DFT results

formula	case	theory	remark	minimum energy thermochemically required for the reaction at 0 K [eV]
the gas-phase dissociative ionization e⁻ + WF(OH) → WF + OH⁺ + 2 e⁻	-	r2SCAN-D4//ωB97X-D3(BJ)	not checked against measurements; a ground state's spin is unsure	17.95
loss of F⁻ from TaO<sub>2</sub>F on gas-phase electron attachment to leave neutral TaO<sub>2</sub>	-	CCSD(T)//ωB97X-D3(BJ)	not checked against measurements	2.61
electron-impact cracking of RuCl3Br gas to RuCl2Br⁺ + Cl + 2e⁻	-	B2GP-PLYP-D3(BJ)//ωB97X-D3(BJ)	not checked against measurements; a ground state's spin is unsure	11.78
CoClBr⁺ formation from gas-phase CoClBr<sub>2</sub> (e⁻ + CoClBr<sub>2</sub> → CoClBr⁺ + Br + 2e⁻)	-	PBE0-D3(BJ)//ωB97X-D3(BJ)	not checked against measurements	11.62
gas-phase ion-pair formation e⁻ + Rh(allyl)(CO)2 → Rh(allyl)(CO)⁻ + CO⁺ + e⁻	-	B2GP-PLYP-D3(BJ)//ωB97X-D3(BJ)	not checked against measurements	15.11
the gas-phase dissociative electron attachment e⁻ + HOBr → OH⁻ + Br	-	PBE0-D3(BJ)//ωB97X-D3(BJ)	not checked against measurements	0.47
gas-phase dipolar dissociation e⁻ + Co(SiCl<sub>3</sub>)(CO)<sub>2</sub> → Co(SiCl<sub>3</sub>)(CO)⁻ + CO⁺ + e⁻	-	PBE0-D3(BJ)//ωB97X-D3(BJ)	not checked against measurements; a ground state's spin is unsure	12.89
dissociative electron ionisation of an isolated Ni(CO)(N<sub>2</sub>) molecule into Ni(CO)⁺, neutral N<sub>2</sub> and 2 outgoing electrons	-	r2SCAN-D4//ωB97X-D3(BJ)	not checked against measurements	9.51
gas-phase dissociative ionization e⁻ + PhNMe2 → Ph⁺ + NMe2 + 2 e⁻	parent molecule: N,N-dimethylaniline	B2GP-PLYP-D3(BJ)//ωB97X-D3(BJ)	this method's mean absolute error is over its lab check's limit	12.16
the gas-phase dissociative ionization e⁻ + BCl2(O2CH) → BCl(O2CH) + Cl⁺ + 2 e⁻	-	B2GP-PLYP-D3(BJ)//ωB97X-D3(BJ)	not checked against measurements	17.26
gas-phase ion-pair dissociation e⁻ + WF<sub>5</sub>Cl → WF<sub>4</sub>Cl⁺ + F⁻ + e⁻	-	B2GP-PLYP-D3(BJ)//ωB97X-D3(BJ)	not checked against measurements	10.12
gas-phase dissociative ionization e⁻ + Si2H5(NiPr2) → SiH3SiHN(CH(CH3)2)2⁺ + H + 2 e⁻	parent molecule: (diisopropylamino)disilane	B2GP-PLYP-D3(BJ)//ωB97X-D3(BJ)	not checked against measurements	9.24
gas-phase electron-impact dissociative ionization VS + e⁻ → S⁺ + V + 2e⁻	-	ωB97M-V//ωB97X-D3(BJ)	not checked against measurements; a ground state's spin is unsure	14.49
gas-phase dissociative electron attachment e⁻ + GaMe2(SiCl3) → GaMe2⁻ + SiCl3	-	r2SCAN-D4//ωB97X-D3(BJ)	not checked against measurements	2.02
SiH<sub>3</sub>⁺ formation from an isolated Si<sub>2</sub>H<sub>6</sub> molecule (e⁻ + Si<sub>2</sub>H<sub>6</sub> → SiH<sub>3</sub> + SiH<sub>3</sub>⁺ + 2e⁻)	-	B2GP-PLYP-D3(BJ)//ωB97X-D3(BJ)	not checked against measurements	11.22
gas-phase dissociative electron attachment e⁻ + TiCp(OH) → TiCp + OH⁻	-	B2GP-PLYP-D3(BJ)//ωB97X-D3(BJ)	not checked against measurements; a ground state's spin is unsure	3.79
gas-phase dissociative electron attachment e⁻ + MoO(OMe) → MoO + OCH3⁻	-	PBE0-D3(BJ)//ωB97X-D3(BJ)	not checked against measurements	2.95
gas-phase ion-pair dissociation e⁻ + MoOS<sub>2</sub> → MoS<sub>2</sub>⁺ + O⁻ + e⁻	-	PBE0-D3(BJ)//ωB97X-D3(BJ)	not checked against measurements; the double hybrid and the other functionals disagree	12.42
gas-phase dissociative ionization e⁻ + HfCp → Hf + Cp⁺ + 2 e⁻	-	ωB97M-V//ωB97X-D3(BJ)	not checked against measurements; an atom's spin-orbit lowering may be too small	12.52
the gas-phase ion-pair formation e⁻ + Mo(cod)(CO)2 → Mo(CO)2⁻ + cod⁺ + e⁻	cod: 1,5-cyclooctadiene	B2GP-PLYP-D3(BJ)//ωB97X-D3(BJ)	not checked against measurements	10.48
dissociative electron attachment to gas-phase Sn(SH) giving Sn⁻ + SH	-	B2GP-PLYP-D3(BJ)//ωB97X-D3(BJ)	not checked against measurements	1.87
gas-phase ion-pair dissociation e⁻ + YOBr → YBr⁺ + O⁻ + e⁻	-	B2GP-PLYP-D3(BJ)//ωB97X-D3(BJ)	not checked against measurements	11.77
electron ionization of gaseous CF<sub>3</sub>CHO with neutral loss of CF<sub>3</sub> to leave HCO⁺ and 2 free electrons	parent molecule: trifluoroacetaldehyde	ωB97M-V//ωB97X-D3(BJ)	-	11.75
the gas-phase dissociative ionization e⁻ + CoMe(CO)3 → CoMe(CO)2⁺ + CO + 2 e⁻	-	ωB97M-V//ωB97X-D3(BJ)	not checked against measurements; far from the other functionals; the double hybrid and the other functionals disagree; a ground state's spin is unsure	8.30
the gas-phase dissociative ionization e⁻ + HfFCl2 → HfFCl + Cl⁺ + 2 e⁻	-	r2SCAN-D4//ωB97X-D3(BJ)	not checked against measurements	18.46
dissociative electron ionisation of an isolated CH<sub>3</sub>CF<sub>3</sub> molecule giving neutral CH<sub>3</sub>CF<sub>2</sub>, F⁺ and 2 outgoing electrons	parent molecule: 1,1,1-trifluoroethane	ωB97M-V//ωB97X-D3(BJ)	-	22.90
the gas-phase dissociative electron attachment e⁻ + AlF(OH) → Al(OH) + F⁻	-	B2GP-PLYP-D3(BJ)//ωB97X-D3(BJ)	not checked against measurements	1.29
loss of O⁻ from SbOBr<sub>2</sub> on gas-phase electron attachment to leave neutral SbBr<sub>2</sub>	-	CCSD(T)//ωB97X-D3(BJ)	not checked against measurements	1.52
gas-phase dissociative electron attachment e⁻ + W(NtBu)(NMe2)2 → W(NtBu)(NMe2)⁻ + NMe2	-	PBE0-D3(BJ)//ωB97X-D3(BJ)	not checked against measurements; a ground state's spin is unsure	2.98
the gas-phase dissociative ionization e⁻ + AsFBr2 → AsBr2⁺ + F + 2 e⁻	-	CCSD(T)//ωB97X-D3(BJ)	not checked against measurements	12.82
gas-phase ion-pair formation e⁻ + InMe(OEt) → In(OEt)⁺ + CH3⁻ + e⁻	-	ωB97M-V//ωB97X-D3(BJ)	not checked against measurements	8.79
gas-phase dissociative ionization e⁻ + PhNO2 → C6H4NO2⁺ (SMILES O=[N+]([O-])c1[c]cccc1) (rearranged) + H + 2 e⁻	parent molecule: nitrobenzene	r2SCAN-D4//ωB97X-D3(BJ)	-	12.28